| formula | space group | system | method | work function φ [eV] |
|---|---|---|---|---|
| Sr₆MgAg | - | (100)-cut slab, ~9 Å thick ({110} of the parent tetragonal lattice), outermost Mg replaced by Zn | r²SCAN | 2.6 |
| Zr₆AlAs₂ | - | (101̄0)-cut slab, thickness t ≈ 13 Å (ordered-cell indices) | PBEsol | 3.6 |
| (100)-oriented monoclinic Mg₃La₂Pd₂ surface | C2/m | thickness t = 4.8 Å | r²SCAN | 2.6 |
| (100)-oriented tetragonal U₂Co₂In surface | P4/mbm | thickness t = 3.7 Å | HSE06 | 3.4 |
| (112̄0)-oriented hexagonal TaMoN₂ surface | P6̄m2 | thickness t = 4.3 Å | PBEsol | 4.0 |
| (101)-oriented tetragonal Hf₄CuZn surface | P4/mcc | thickness t = 7.9 Å | r²SCAN | 3.8 |
| (0001)-oriented rhombohedral Ta₃W surface | R3̄m | thickness t = 4.7 Å | r²SCAN+SOC | 3.7 |
| Ag2Cu3 | P4/mmm | (110) surface, 7.9 Å film | PBEsol | 4.5 |